Computed values

hybrid DFT (HSE06) gives orthorhombic Ti₃Fe₄P₄ (Immm) an electronic DOS in a window of about ±0.4 eV centered on the Fermi energy of 0.335 states/eV per atom.
DFT (PBEsol) gives the Rh_Zr defect in AlB2-type ZrB₂ (1 in 8) an electronic DOS in a window of about ±0.4 eV centered on the Fermi energy of 0.225 states/eV per atom.
DFT (r2SCAN) predicts that the (10-10) surface of Zr3CoAl3Sn2 (P-62m) (6.0 Å film) has a maximum local spin moment of 0.000 Bohr magnetons.
DFT (r2SCAN) gives the Sn_Au defect in A15 Ta₃Au (1 in 16) an electronic DOS in a window of about ±0.4 eV centered on the Fermi energy of 1.030 states/eV per atom.